First-principles data

Task: estimate the r²SCAN result for RbTlGa₂F₈ [#82].
Answer: calculated band gap 5.42 eV

Task: estimate the r²SCAN result for Ti₈Sn₂C₃N₃ [#164].
Answer: calculated band gap 0.00 eV

Q: What does HSE06 give for C10H8N6 [P21/c]?
A: The calculated band gap is 3.85 eV.

Task: estimate the HSE06 result for RbBeInF₄ [#11].
Answer: calculated band gap 3.30 eV

Q: What does HSE06 give for In3CrO6 [P21/c]?
A: The calculated band gap is 2.46 eV.

Task: estimate the HSE06 result for Na₆BaBr₈ [#225].
Answer: calculated band gap 5.32 eV

Q: What does HSE06 give for NaAg₂CuCl₆ [#1]?
A: The calculated band gap is 0.96 eV.

Q: What does r²SCAN give for Cm(HF)(BF4)2F [P21/m]?
A: The calculated band gap is 5.03 eV.

Task: estimate the HSE06 result for Sr₂BiCrO₆ [#12].
Answer: calculated band gap 1.94 eV

Q: What does r2SCAN+rVV10 give for Ag₂CuCl₂F [#36]?
A: The calculated band gap is 1.07 eV.

Task: estimate the HSE06 result for Cd₃MnSe₄ [#215].
Answer: calculated band gap 1.85 eV

Task: estimate the GW (G0W0@HSE06) result for Zn₃Mn₃O₈ [#12].
Answer: calculated band gap 2.07 eV

Task: estimate the HSE06 result for Na2YMnSe4 [P2/m].
Answer: calculated band gap 0.00 eV

Q: What does HSE06 give for Zn₂CrWO₆ [#14]?
A: The calculated band gap is 1.18 eV.

Q: What does r²SCAN give for TiCo4Al5 [P4/mmm]?
A: The calculated band gap is 0.00 eV.

Q: What does HSE06 give for CuCo2O4 [R3m]?
A: The calculated band gap is 1.98 eV.
When CuCo2O4 (spinel, Fd-3m) is measured, the optical gap is 1.38 eV (powder, direct transition, 32 nm crystallites, diffuse reflectance).

Q: What does HSE06 give for ScPaTe₄ [#10]?
A: The calculated band gap is 1.47 eV.

Task: estimate the r²SCAN result for Mg3BeAl8O16 [P63mc].
Answer: calculated band gap 6.36 eV

Q: What does HSE06 give for Sr₂RhP [#160]?
A: The calculated band gap is 0.00 eV.

Task: estimate the HSE06 result for LiTlO₂ [#141].
Answer: calculated band gap 1.24 eV

Q: What does HSE06 give for LiSr₂Fe₂N₃ [#15]?
A: The calculated band gap is 1.45 eV.

Q: What does HSE06 give for Y₆IrCl₁₀ [#2]?
A: The calculated band gap is 0.41 eV.

Q: What does GW (G0W0@r2SCAN) give for Mg₃WO₆ [#14]?
A: The calculated band gap is 5.35 eV.

Q: What does r2SCAN+rVV10 give for Cd₂(C₄O₄)(OH)₂ [#61]?
A: The calculated band gap is 2.43 eV.

Task: estimate the GW (G0W0@r2SCAN) result for CdPdF6 [R-3].
Answer: calculated band gap 5.10 eV

Task: estimate the HSE06 result for Pr₂Te₄O₁₁ [#15] (remark: 4f levels left out).
Answer: calculated band gap 4.66 eV

Task: estimate the r2SCAN+U result for BiMnO(PO₄) [#2].
Answer: calculated band gap 3.23 eV

Task: estimate the r²SCAN result for Pt₅TlAs [#123].
Answer: calculated band gap 0.00 eV

Q: What does r²SCAN give for Ta₄Cu₂N [#227]?
A: The calculated band gap is 0.00 eV.

Task: estimate the r2SCAN+rVV10 result for CsCdPbAs₂ [#12].
Answer: calculated band gap 0.42 eV

Task: estimate the r²SCAN result for Ca₃Y₂Si₃O₁₂ [#230].
Answer: calculated band gap 4.49 eV

Q: What does HSE06 give for Ac₂FeN₃ [#71]?
A: The calculated band gap is 0.66 eV.